First-principles data

Within PET-MAD-S 1.6 (machine-learned potential), SrLaAg2As2 (#164) is found to have a volume of 24.5 Å³/atom.

MnSn4 (#69) was studied in PBEsol+DMFT, where its largest lasting moment of a d shell in the paramagnet equals 2.480 μB and its largest instantaneous moment of a d shell equals 2.868 μB.

Mg2Sc3AlO8 (#166) was studied in MACE-MPA-0 (machine-learned potential) (remark: without LO-TO splitting), where its highest zone-center phonon equals 621 cm-1.

Ta2Ru (#139) was studied in revTPSS, where its density of states within about 0.2 eV of the Fermi level equals 0.893 states/eV per atom and its mean Fermi velocity equals 3.819 10⁵ m/s.

Y6InSnC2 (#225) (constrained to the Y6SnGeC2 lattice) was studied in HSE06, where its calculated band gap equals 0.00 eV.

Within LDA (VWN), Ta3Ni2 (I4/mmm) is found to have a density of states within about 0.2 eV of the Fermi level of 0.752 states/eV per atom.

Measurements on WCl6 (rhombohedral, R-3) at ambient pressure find a density of 3.52 g/cm³ (298 K). Measurements on WCl6 (α, R-3) at ambient pressure find a = 6.088, c = 16.68 Å. α-WCl6 (at 4 GPa) was studied in HSE06+D3, where its lattice constant a equals 5.792 Å, its lattice constant c equals 15.96 Å, its density equals 4.261 g/cm³, its mean distance to the nearest neighbour equals 2.266 Å, its shortest distance from Cl to its first shell of neighbours equals 2.266 Å and its longest distance from Cl to its first shell of neighbours equals 2.266 Å.

Mg2CdZnO4 (#166) was studied in LDA (remark: doubtful: it includes the strain energy of another functional's geometry), where its formation energy equals -2.29 eV/atom.

Ga2AlP3 (P63mc) was studied in HSE06, where its calculated smallest direct gap equals 2.431 eV.

TiWPtAl3 (#38) was studied in HSE06 (remark: without LO-TO splitting), where its highest zone-center phonon equals 378 cm-1.

Within HSE06+D3(BJ), InAl3Te4 (P63mc) (remark: without LO-TO splitting) is found to have a highest zone-center phonon of 453 cm-1.

Within HSE06, Ti3Cu2 (#139) is found to have a bulk modulus of 132 GPa.

CaRhNi (#74) was studied in LDA (VWN), where its calculated band gap equals 0.00 eV.

Within PBEsol, LaYPtGe (#38) is found to have a calculated band gap of 0.00 eV.

Ca3IrAl3Si2 (#189) was studied in MACE-MPA-0 (machine-learned potential), where its elastic constant C44 equals 71.07 GPa, its Poisson's ratio (Hill average) equals 0.235, its longitudinal speed of sound in a polycrystal equals 5.947 km/s, its transverse speed of sound in a polycrystal equals 3.501 km/s and its elastic Debye temperature equals 426.1 K.

Within PBEsol, Mg2V2O7 (#12) (remark: doubtful) is found to have an electron effective mass of 2.25 m_e.